Calculated properties

| compound | space group | case | method | remark | formation energy [eV] |
|---|---|---|---|---|---|
| CoFe | P-6m2 | neutral Co vacancy, 36-atom cell, Co-rich | r2SCAN meta-GGA | - | 1.53 |
| Li2MnF5 | C2/c | neutral F vacancy (next to 2 Li and 1 Mn), 32-atom cell, from the pure elements | r2SCAN meta-GGA | - | 4.15 |
| lanthanum aluminum germanide | P63/mmc | neutral aluminum-on-germanium antisite (Al_Ge), 48-atom cell, from the pure elements | HSE06 hybrid DFT | doubtful: it includes the strain energy of another functional's geometry | 0.40 |
| TiHf2Te6 | - | neutral vacancy on the tellurium sublattice (V_Te) (next to 3 Hf) in a sheet, 27-atom cell, from the pure elements | PET-MAD-S 1.6 (machine-learned potential) | - | 2.33 |
| K2TiNbO6 | P4mm | neutral O vacancy (site 4 of 4), 30-atom cell, from the pure elements | DFT (PBEsol) | doubtful | 0.09 |
| In6Ti5 | Immm | neutral vacancy on the titanium sublattice (V_Ti) (site 3 of 3), 33-atom cell, Ti-rich | DFT (PBEsol) | - | 1.54 |
| In2CuAu9 | P4/mmm | neutral vacancy on the indium sublattice (V_In), 24-atom cell, from the pure elements | PET-MAD-S 1.6 (machine-learned potential) | - | 0.76 |
| TaNb4VC3 | P1 | neutral V vacancy, 36-atom cell, from the pure elements | r2SCAN meta-GGA | - | 4.60 |
| ordered Ta0.25Nb0.75W0.75Mo0.25 | R3m | neutral vacancy on the niobium sublattice (V_Nb) (next to 3 Mo, 6 Nb, 1 Ta and 4 W), 32-atom cell, from the pure elements | HSE06 hybrid DFT | doubtful: it includes the strain energy of another functional's geometry | 4.26 |
| Au7Ca | Fm-3m | neutral vacancy on the calcium sublattice (V_Ca), 32-atom cell, Au-rich | MS-B86bl | doubtful: it includes the strain energy of another functional's geometry | 0.50 |
| Al3Ga4P4As3 | R3m | neutral arsenic-on-gallium antisite (As_Ga) (site 3 of 4), 42-atom cell, from the pure elements | HSE06 hybrid DFT | doubtful: it includes the strain energy of another functional's geometry | 2.80 |
| Pd8As2P | P-1 | neutral vacancy on the palladium sublattice (V_Pd) (11-fold site), 33-atom cell, from the pure elements | PET-OMAD-S (machine-learned potential) | - | 0.50 |
| TiZr2Se6 | - | neutral selenium-on-titanium antisite (Se_Ti) in a sheet, 36-atom cell, from the pure elements | HSE06 hybrid DFT | doubtful: it includes the strain energy of another functional's geometry | 4.89 |
| Ti3Mo2Pt | P4/mmm | neutral Ti vacancy (next to 4 Mo, 4 Pt and 6 Ti), 24-atom cell, from the pure elements | r²SCAN+D3(BJ)-ATM | - | 3.57 |
| Zn4S3Te | P-4m2 | neutral S vacancy (site 2 of 2), 32-atom cell, from the pure elements | DFT (PBEsol) | - | 3.78 |
| Fe4LuB | P6/mmm | neutral lutetium-on-iron antisite (Lu_Fe) (12-fold site), 36-atom cell, from the pure elements | DFT (PBEsol) | - | 2.38 |
| Ca3As2P | P-62m | neutral vacancy on the calcium sublattice (V_Ca) (site 2 of 2), 36-atom cell, from the pure elements | HSE06 hybrid DFT | doubtful: it includes the strain energy of another functional's geometry | 4.59 |
| Ag3NaK2C6N6 | P-31m | neutral vacancy on the silver sublattice (V_Ag), 36-atom cell, from the pure elements | PBEsol+D3(BJ) | doubtful: it includes the strain energy of another functional's geometry | 1.91 |
| HfTi2Ag2S6 | P-31m | neutral sulfur-on-silver antisite (S_Ag), 33-atom cell, from the pure elements | PET-OMat-S (machine-learned potential) | - | 1.02 |
| SnGeSiO6 | P312 | neutral vacancy on the oxygen sublattice (V_O), 27-atom cell, from the pure elements | BLYP+D3(BJ) | doubtful: it includes the strain energy of another functional's geometry | 4.22 |
| Ni5Pd2Co3 | Cm | neutral vacancy on the nickel sublattice (V_Ni) (next to 4 Co and 8 Ni), 30-atom cell, from the pure elements | r2SCAN meta-GGA | - | 1.48 |
| Hf2Pt2S3Se5 | P3m1 | neutral O interstitial, 48-atom cell, from the pure elements | DFT-LDA | doubtful: it includes the strain energy of another functional's geometry | -2.21 |
| Mg2Pd5Au5 | C2/m | neutral Au vacancy (next to 3 Au, 2 Mg and 7 Pd), 36-atom cell, from the pure elements | r²SCAN+rVV10 | - | 1.57 |
| trigonal tellurium | - | neutral native tellurium interstitial (Te_i), 27-atom cell, from the pure elements | r2SCAN meta-GGA | doubtful: it includes the strain energy of another functional's geometry | 3.00 |